DFT results

| formula | symmetry | system | theory | result |
|---|---|---|---|---|
| In5GaP3Sb3 | Pmm2 | - | LAK | onset of strong absorption (10 per μm) 2.032 eV; reflectance at 589 nm 34.28 %; refractive index at 589 nm 3.742; refractive index at 193 nm 1.105; extinction coefficient at 193 nm 2.293 |
| CoSnO3 | R-3 | -1% strain applied along the [0001] axis | DFT-HSE06 | calculated band gap 2.7 eV |
| Li4CdN2 | C2/m | (0001) biaxial strain, ε = +2.4% | DFT (LDA) | volume 11 Å³/atom |
| NaScSe2 | P63/mmc | on the lattice of NaScS2 | PET-OMAD-S (machine-learned potential) | shear modulus (Hill average) 30.87 GPa; Young's modulus (Hill average) 81.74 GPa; elastic constant C11 122.1 GPa; elastic constant C12 56.68 GPa; elastic constant C13 61.13 GPa; elastic constant C33 97.42 GPa |
| KAg2PSe4 | I222 | constrained to the KAu2PSe4 lattice | MGGAC | hole mass (harmonic mean over directions) 0.497 m_e |
| InGaMgO4 | R3m | +1.6% biaxial strain parallel to (0001), zero out-of-plane strain | PBEsol0 | calculated band gap 4.1 eV |
| ZnNbVO6 | Cm | - | DFT-r2SCAN | volume 12 Å³/atom |
| LiCd2InSe4 | I-42m | (001) biaxial strain, ε = +3% | DFT-PBEsol | volume 28 Å³/atom |